Computed values

1. the gas-phase dissociation [GaH3]2 → GaH3 + GaH3: PBE0-D3(BJ)//ωB97X-D3(BJ) (remark: not checked against measurements) BDE at 0 K 1.11 eV
2. unimolecular decomposition of CH3CF3(g) to CF3CH2(g) and H(g), parent molecule: 1,1,1-trifluoroethane: PBE0-D3(BJ)//ωB97X-D3(BJ) (remark: not checked against measurements) BDE at 0 K 4.35 eV
3. the gas-phase dissociation ZrF3(OH) → ZrF2(OH) + F: B2GP-PLYP-D3(BJ)//ωB97X-D3(BJ) (remark: not checked against measurements) BDE at 0 K 6.70 eV
4. gas-phase dissociation SiH2(NEtMe) → SiH(NEtMe) + H: r²SCAN-D4//ωB97X-D3(BJ) (remark: not checked against measurements) BDE at 0 K 2.36 eV
5. the gas-phase dissociation PH2(OtBu) → PH(OtBu) + H: r²SCAN-D4//ωB97X-D3(BJ) (remark: not checked against measurements) BDE at 0 K 3.08 eV
6. NiCl2(OH2)(g) dissociating to NiCl2(g) and H2O(g): ωB97M-V//ωB97X-D3(BJ) (remark: not checked against measurements) BDE at 0 K 0.76 eV
7. Ni(CO)2(OH2)(g) dissociating to Ni(CO)2(g) and H2O(g): PBE0-D3(BJ)//ωB97X-D3(BJ) (remark: not checked against measurements) BDE at 0 K 0.50 eV
8. gas-phase dissociation AsEt → As + C2H5: r²SCAN-D4//ωB97X-D3(BJ) (remark: not checked against measurements) BDE at 0 K 2.17 eV
9. unimolecular decomposition of Ti(GeH3)Cl3(g) to Ti(GeH3)Cl2(g) and Cl(g): B2GP-PLYP-D3(BJ)//ωB97X-D3(BJ) (remark: not checked against measurements) BDE at 0 K 4.41 eV
10. reaction Si2H6(g) → 2 SiH3(g): B2GP-PLYP-D3(BJ)//ωB97X-D3(BJ) (remark: not checked against measurements) BDE at 0 K 3.20 eV
11. the gas-phase dissociation SiMe(NMe2)3 → Si(NMe2)3 + CH3: B2GP-PLYP-D3(BJ)//ωB97X-D3(BJ) (remark: not checked against measurements) BDE at 0 K 3.86 eV
12. CF3CFCH + H dissociation channel of the isolated CF3CF=CH2 molecule, parent molecule: 2,3,3,3-tetrafluoropropene: PBE0-D3(BJ)//ωB97X-D3(BJ) (remark: not checked against measurements) BDE at 0 K 4.79 eV